Computed values

crystal; symmetry; functional; result
NiPd5Pt6; #71; r²SCAN; volume 15 Å³/atom
Ta4Nb3V; #123; r²SCAN; "mean Bader charge (Ta) -0.14 e; mean Bader charge (Nb) 0.09 e; mean Bader charge (V) 0.28 e"
ScSbTe; #139; r2SCAN+rVV10; "mean Bader charge (Sc) 1.62 e; mean Bader charge (Sb) -0.50 e; mean Bader charge (Te) -1.12 e"
Fe2Co5Ni; #139; r²SCAN; "colour CIELAB (L*) 83; colour CIELAB (a*) -1; colour CIELAB (b*) 6; colour CIELAB (C*) 6"
Tl2CdZnF6; #123; r²SCAN; "field gradient Vzz (Tl) -0.54 ×10²¹ V/m²; field gradient's asymmetry (Tl) 0.00; field gradient Vzz (Cd) 8.19 ×10²¹ V/m²; field gradient's asymmetry (Cd) 0.00; field gradient Vzz (Zn) -6.06 ×10²¹ V/m²; field gradient's asymmetry (Zn) 0.00"
RhPt2Zn5; #139; r²SCAN; "mean Bader charge (Rh) -0.69 e; mean Bader charge (Pt) -0.67 e; mean Bader charge (Zn) 0.41 e"
SrScSb; #129; r2SCAN+rVV10; "plasma frequency 1.96 eV; rms Fermi velocity 2.72 ×10⁵ m/s; resistivity times mean free path 40.2 ×10⁻¹⁶ Ω m²; lowest plasma frequency 1.24 eV; highest plasma frequency 2.23 eV; resistivity times mean free path along best axis 32.6 ×10⁻¹⁶ Ω m²"
CoHfCl6; #15; r2SCAN+U+rVV10 shifted to the HSE06 gap; "refractive index at 589 nm (along c) 1.90; refractive index at 589 nm (along b) 1.94; refractive index at 589 nm (at 3° from a) 1.94"
ScHf4Rh5; #123; r²SCAN; volume 17 Å³/atom
Ga2TeS4; I4/m; GW (G0W0@r2SCAN); "computed least direct gap 3.33 eV; quasiparticle weight at valence top 0.77; quasiparticle weight at conduction bottom 0.79; computed band gap with spin-orbit coupling 2.91 eV; computed least direct gap with spin-orbit coupling 3.21 eV"
Sc2Pt9Ge; #123; r²SCAN; resistivity times mean free path along worst axis 19.1 ×10⁻¹⁶ Ω m²
La2Au6In; P-3m1; r²SCAN; "unscreened plasma energy of free electrons 4.35 eV; least unscreened plasma energy over polarisations 3.98 eV; lowest plasmon 10.87 eV; plasmonic quality −ε1/ε2 at 633 nm 0.41; sunlight absorbed by an opaque piece 35 %; daylight through a 10 nm film 29 %"